Computed values

P on Si's site in alpha-quartz SiO2 in P3221 (net spin 0 μB at charge +1 and 1 μB at charge 0) was studied in r²SCAN + one-dimensional multiphonon theory with HSE06 coupling (remark: one charge is never the lowest (negative U); from an extrapolated curve; other routes probably dominate; such values missed their lab check badly, and real capture can be far faster), where its direct multiphonon capture cross-section at 300 K (electron capture at charge +1) equals 7.6e-20 cm². Within harmonic transition-state theory on r²SCAN+rVV10//rev-vdW-DF2, cleavage of hydrogen from surface-bound C<sub>2</sub>H<sub>5</sub>, with C<sub>2</sub>H<sub>4</sub> and H both staying adsorbed, on tetragonal MoSi<sub>2</sub>(112) terminated by silicon (remark: the same calculation in rev-vdW-DF2 missed its lab check on barriers) is found to have a log10 of the forward rate constant in s⁻¹ (200 °C) of -6.6, a log10 of the forward rate constant in s⁻¹ (300 °C) of -3.2, a log10 of the forward rate constant in s⁻¹ (400 °C) of -0.8 and a log10 of the backward rate constant in s⁻¹ (300 °C, per site at unit coverages) of -1.1. Within PBEsol ΔSCF on r²SCAN+rVV10 geometries, a C atom (bonded to H and 2 C, and to Ru of the surface; one of 2 alike) of intact adsorbed pyrrole on bare RuAl(110) surface (θ = 1.00 nm⁻²) (remark: its lab check passed, but had no case like this) is found to have a core-level C 1s binding energy (from the Fermi level, calibrated to one measured line) of 284.26 eV. An O atom (bonded to 1 In and 2 Ga at 1.87 to 2.20 Å) in low-density non-crystalline InGaZnO<sub>4</sub> (mass density 5.24 g/cm³) (pristine structure from quench run 7) was studied in r²SCAN with semicore states (remark: such values missed their lab check; a learned potential made the glass), where its quadrupole coupling C_Q of ¹⁷O equals 3.16 MHz. The etch step (*Si)2(*SiCl)SiCl + HCl(g) → (*Si)2SiCl2 + *SiHCl (HCl breaking the Si-Si dimer bond; biaxially strained by +2%) on Si(100)-(2×1), with one Cl on each dimer atom (1.23 nm² cell) was studied in transition-state theory on RPBE//r²SCAN+rVV10 (remark: r2SCAN+rVV10 missed its lab check on barriers; a lower path may exist), where its log10 of the rate of crossing the barrier in s⁻¹ (from the gas at 1 Torr, per free site, 25 °C) equals -34.1, its log10 of the rate of crossing the barrier in s⁻¹ (from the gas at 1 Torr, per free site, 250 °C) equals -18.3 and its log10 of the rate of crossing the barrier in s⁻¹ (from the gas at 1 Torr, per free site, 600 °C) equals -9.8. Within RPBE, a homoepitaxial W adatom on W(211) (remark: the same calculation in r2SCAN+rVV10 missed its lab check on metal adatoms) is found to have an adsorption energy from the free atom (negative if bound) of -6.770 eV. LiIrAl<sub>2</sub> in Fm-3m (monocrystalline with (111) top facet, current flow along [10-1], zero surface specularity) was studied in r²SCAN + a Boltzmann size-effect model (remark: not checked against measurements; its bulk resistivity comes from a calculation that missed its lab check), where its thin-film resistivity at 295 K (5 nm thick) equals 17.6 μΩ cm, its thin-film resistivity at 295 K (10 nm thick) equals 13.7 μΩ cm and its thin-film resistivity at 295 K (20 nm thick) equals 11.7 μΩ cm. A C atom (bonded to 2 H, O and C) of intact adsorbed EtOH on F-terminated amorphous Al<sub>2</sub>O<sub>3</sub> (7.2 F nm⁻²) (θ = 0.90 nm⁻²) was studied in r²SCAN on r²SCAN+rVV10 geometries (remark: one small patch, and a learned potential made the glass; the surface is metastable, as it has a lower form), where its Bader charge of C (ground state) equals 0.39 e, its Bader charge of C (with the core hole, counting its charge) equals -0.60 e and its adsorbate's gain of Bader electrons with the core hole (which overstates the charge transfer) equals 0.09. A Pd-on-Zn substitution in wurtzite zinc oxide in P6<sub>3</sub>mc (total magnetic moment 3 μB for q = +1 and 2 μB for q = 0) was studied in r²SCAN, where its mass-weighted displacement ΔQ between the charge states (+1/0) equals 3.35 amu^½ Å and its largest displacement of an atom between the charge states (+1/0) equals 0.22 Å. Within rev-vdW-DF2, the surface reaction CH<sub>3</sub>OH_ads → CH<sub>3</sub>O_ads + H_ads on single-crystal Mo(111) (remark: not checked against measurements) is found to have a reaction energy (each species adsorbed separately) of -1.11 eV. the transition state for the oxidative addition reaction PtCl2(CO) + NH3 → PtH(NH2)Cl2(CO) in the gas phase (singlet pathway) was studied in ωB97X-D3(BJ), where its magnitude of the imaginary frequency equals 786 cm-1, its C-N distance (additional bond between the two reactants) equals 3.90 Å, its C-N Mayer bond order (additional bond between the two reactants) equals 0.15 and its total Hirshfeld charge on the first reactant's atoms equals -0.01 e. the reaction Al(acac)(CH3)* → Al(acac)* + CH3* on Al-terminated θ-CuAl2(001) precovered with 10.9 O per nm² (1.46 nm² cell, acac: acetylacetonate) was studied in optB88-vdW//rev-vdW-DF2 (remark: this method puts whole depositions too far uphill; the surface itself rearranges; the layer rearranges into a lower form than its reference; an adsorbed state may be short-lived; the layer has a lower arrangement that the search missed; may include a further rebuilding of the surface), where its reaction energy (each species adsorbed separately) equals -0.30 eV. Within rev-vdW-DF2, an adlayer of NH2 on Cu(111) (0.9 nm² cell) is found to have a work function (8.9 per nm²) of 3.37 eV, a mean Bader charge per adsorbate (8.9 per nm²) of -0.46 e, a work function (11.1 per nm²) of 3.96 eV, a mean Bader charge per adsorbate (11.1 per nm²) of -0.43 e, a work function (13.3 per nm²) of 3.69 eV and a mean Bader charge per adsorbate (13.3 per nm²) of -0.42 e. Within harmonic transition-state theory on rev-vdW-DF2, the reaction ZrCl2* → ZrCl* + Cl* on Si-terminated ZrSi2(021) (axes c < a < b) (remark: this method missed its lab check on barriers; the barrier may be too low, as DFT didn't follow the whole path) is found to have a log10 of the forward rate constant in s⁻¹ (200 °C) of 3.7, a log10 of the forward rate constant in s⁻¹ (300 °C) of 5.3, a log10 of the forward rate constant in s⁻¹ (400 °C) of 6.4 and a log10 of the backward rate constant in s⁻¹ (300 °C, per site at unit coverages) of 5.8. the reactant complex of the gas-phase ligand exchange Cu(Me-amd) + BH3 → CuH + BH2N(C(CH3)(NCH3))(CH3) (singlet; Me-amd: N,N'-dimethylacetamidinate) was studied in r²SCAN-D4//ωB97X-D3(BJ) (remark: not checked against measurements), where its enthalpy at 298 K relative to the separated reactants equals -164.3 kJ/mol. Lu+Nb co-substituted HfO<sub>2</sub> with the tetragonal P42/nmc structure (cation-site fractions: 6.25% Lu, 6.25% Nb) (σ = 0, single SQS configuration, Hf<sub>28</sub>Lu<sub>2</sub>Nb<sub>2</sub>O<sub>64</sub>) was studied in PBEsol (remark: the same calculation in r2SCAN+rVV10 missed its lab check; the tetragonal cell is distorted, and is tetragonal only on average; the cell is held, and may deform if free; functionals disagree widely), where its mean static permittivity (at fixed strain) equals 46.5, its lowest principal static permittivity (at fixed strain) equals 22.0, its middle principal static permittivity (at fixed strain) equals 55.8 and its highest principal static permittivity (at fixed strain) equals 61.7. gallium nitride (GaN) in P6<sub>3</sub>mc (wurtzite-type, stretched along [2-1-10] with transverse and shear stresses relaxed to zero) was studied in HSE06 on r²SCAN geometries (remark: the same calculation in r2SCAN missed its lab check), where its ideal tensile strength (estimated at r2SCAN's peak strain) equals 40.4 GPa. Within r²SCAN, an In atom (bonded to 5 O and 1 H; to 6 O without the defect; 2.13 Å from the defect) at an O vacancy holding one H (charge -1; as H on metal; the missing O was bonded to 2 In and 2 Zn; nearest metals Zn at 2.0 Å, In at 2.1 Å, In at 2.3 Å, Zn at 2.4 Å and Ga at 2.7 Å) in amorphous In-Ga-Zn oxide (In:Ga:Zn = 2:1:2) (remark: such values missed their lab check, which had only other elements; a learned potential made the glass; it may ionize in a larger cell; metals trap two of the electrons, and in HSE06 such forms are almost never as stable as charge +1) is found to have a quadrupole coupling C_Q of ¹¹⁵In of 139 MHz and a field-gradient asymmetry η of 0.70. Ba-substituted perovskite SrTiO<sub>3</sub> (3 Ba on Sr sites per 4 formula units) (lowest arrangement found, (001) film at +3% biaxial strain, space group Pmm2, pseudocubic axes a ≤ b) was studied in LDA (remark: the same calculation in PBEsol on the r2SCAN+rVV10 structure missed its lab check; for one orientation of the dopants), where its optical permittivity along a equals 5.56, its optical permittivity along b equals 5.56 and its optical permittivity along c equals 6.15. An O atom (bonded to 1 Ga and 2 Zn; 3.05 Å from the defect) at an O vacancy holding two H (charge 0; as two H on metals; the missing O was bonded to 2 In and 2 Zn; nearest metals Zn at 1.8 Å, In at 2.2 Å, In at 2.4 Å, Zn at 3.0 Å and Ga at 3.4 Å) in amorphous In-Ga-Zn-O (In:Ga:Zn = 1:1:2) was studied in r²SCAN (remark: not checked against measurements; a learned potential made the glass; with the core hole its sign may differ), where its initial-state O 1s binding-energy shift (relative to its element's mean in the defect-free film) equals 0.20 eV and its initial-state O 1s binding-energy shift (relative to the same atom without the defect) equals 0.22 eV. Mo3S3Br in R-3 (r2SCAN structure) was studied in LAK, where its mean Fermi velocity equals 1.68 ×10⁵ m/s. a 4-atom Mo cluster on bare C54-TiSi2(001) was studied in r²SCAN+rVV10 (remark: the thin slab distorts; the surface is metastable, as it has a lower form; this method missed its lab check; reactions weren't searched for, so a lower one may exist), where its energy of a form that breaks surface bonds, relative to the lowest intact form equals -1.34 eV. the gas-phase ion-pair formation e⁻ + MoCl3(OiPr) → MoCl2(OiPr)⁺ + Cl⁻ + e⁻ was studied in r²SCAN-D4//ωB97X-D3(BJ) (remark: not checked against measurements), where its thermochemical threshold energy at 0 K equals 7.62 eV. an intermediate formed when BCl<sub>3</sub> undergoes gas-phase ligand exchange with BH<sub>3</sub> to yield BHCl<sub>2</sub> and BH<sub>2</sub>Cl (singlet spin state, old bonds retained alongside the new) was studied in r²SCAN-D4//ωB97X-D3(BJ) (remark: not checked against measurements), where its enthalpy at 298 K relative to the separated reactants equals -50.0 kJ/mol. Within r²SCAN with semicore states, an O atom (bonded to 2 In and 1 Ga at 1.85 to 2.14 Å) in amorphous In-Ga-Zn-O (In:Ga:Zn = 2:2:1) (pristine structure from quench run 7) (remark: such values missed their lab check; a learned potential made the glass) is found to have a quadrupole coupling C_Q of ¹⁷O of 6.24 MHz. a free-standing (101) film of 8 cation layers cut from polar orthorhombic (Pca21) Hf0.5Zr0.5O2 (polar axis c, Hf and Zr in alternate planes, with 1 × (O replaced by 2 F) on each face per 37 Å² cell) was studied in PBEsol on r²SCAN+rVV10 geometries (remark: not checked against measurements; includes the effect of the field from its faces' net charge; it may have no barrier to the lower form; only metastable), where its excess energy per surface area (mean of both faces, relative to the crystal and free HF and H2O at 0 K) equals 0.512 J/m², its energy relative to the bulk monoclinic (P21/c) phase and free HF and H2O at 0 K equals 202.2 meV per cation and its energy change from the bare film (per O replaced by 2 F, taking up HF and giving off H2O, negative if favorable) equals -3.031 eV. Within r²SCAN + T-matrix and Boltzmann transport, an As-on-B substitution in cubic boron phosphide (defects of charge +2 at 1 × 10²⁰ cm⁻³, no scattering by free electrons or holes) (remark: this method missed its lab check on dopants that give free carriers) is found to have a lattice thermal conductivity at 300 K (with only the defect's mass change) of 168 W/(m K) and a lattice thermal conductivity at 300 K (with only the defect's force-constant change) of 346 W/(m K). Within rev-vdW-DF2, the surface reaction NH<sub>3</sub>(ads) + O(ads) → NH<sub>2</sub>(ads) + OH(ads) on N-terminated ε-TaN(10-11) (remark: this method missed its lab check) is found to have an activation barrier from the separately adsorbed reactants of 0.87 eV. Within PW6B95-D3(BJ)//ωB97X-D3(BJ), the product complex of the gas-phase ligand exchange PtCl2(CO)2 + BH3 → PtHCl(CO)2 + BH2Cl (singlet) (remark: not checked against measurements) is found to have an enthalpy at 298 K relative to the separated reactants of -109.6 kJ/mol. Within ωB97M-V/C-PCM//B3LYP-D4, the cleavage of the Si-N bond in Si(NHSiH<sub>3</sub>)<sub>2</sub>(OH)-NHSiH<sub>3</sub> (Si3N4 cluster model) by aqueous HF in the presence of H<sub>3</sub>PO<sub>4</sub> (explicit solvation by 3 extra waters, 1 molar etchant in preassociated form, associative channel) (remark: this method missed its lab check; the change with temperature is unreliable; another path, with a much lower barrier, may be taken instead; ωB97M-V's Si-N barriers are far below those from measured etch rates) is found to have a log10 of the Eyring rate per bond in s⁻¹ (80 °C, 1 mol/L of preassociated etchant) of 1.4 and a log10 of the Eyring rate per bond in s⁻¹ (160 °C, 1 mol/L of preassociated etchant) of 2.8. oxygen vacancy with incorporated nitrogen near the interface between amorphous Al<sub>2</sub>O<sub>3</sub> and the amorphous InGaZnO<sub>4</sub> beneath it (z = 1.5 Å into amorphous InGaZnO<sub>4</sub>, with z = 0 at interface 1) was studied in HSE06 (remark: one site in one model), where its net spin moment (charge state +1) equals 0.00 μB, its length of the N atom's shortest bond, to O (charge state +1) equals 1.536 Å and its intrinsic atomic orbital (IAO) charge of the N atom (charge state +1) equals -0.59 e. Within ωB97X-D3(BJ), the product complex of the gas-phase protolysis HfF4 + HCl → HfClF3 + HF (singlet) is found to have an entropy at 298 K and 1 bar relative to the separated reactants of -112.1 J/(mol K) and a total Hirshfeld charge on the first reactant's atoms of -0.01 e.